## AlInO3 [#161]
PBEsol results
directionally averaged hole effective mass (harmonic mean): 2.684 m_e

## SnWO5 [#6], (001) plane strained biaxially by -1.6%
PBE results
remark: doubtful
directionally averaged hole effective mass (harmonic mean): 2.132 m_e